{"compound": "Fe6Si", "space_group": "R-3m", "method": "DFT (r2SCAN)", "formation energy per atom [eV atom⁻¹]": -0.14}
{"compound": "C8H14Cl2Cu2N4S2", "space_group": "P2_1/c", "method": "r2SCAN+rVV10", "EFG tensor eigenvalue Vzz for Cu [×10²¹ V/m²]": 4.98, "EFG asymmetry parameter η at the Cu site": 0.72, "magnitude of CQ(Cu) [MHz]": 26.5, "highest NQR transition frequency for Cu [MHz]": 14.4, "EFG tensor eigenvalue Vzz for S [×10²¹ V/m²]": 17.4, "EFG asymmetry parameter η at the S site": 0.47}
{"compound": "RaCs2P2O6", "space_group": "R-3m", "method": "r2SCAN shifted to the HSE06 gap", "direct optical absorption onset E_onset at 1 μm⁻¹ [eV]": 6.31, "theoretical blueshift of the absorption onset from the bandgap [eV]": 0.55, "direct optical absorption onset E_onset at 10 μm⁻¹ [eV]": 6.73, "coefficient of direct absorption for 589 nm light [per μm]": 0.00, "maximum theoretical PV efficiency for a 0.5-micrometer-thick absorber (direct absorption only) [%]": 0.0}
{"compound": "C4H6ClLiN2", "space_group": "Pca21", "method": "r2SCAN+rVV10", "electron mass parallel to the c-axis [m₀]": 2.7, "electron effective mass along a [m₀]": 4.5, "electron effective mass along the b axis [m₀]": 15}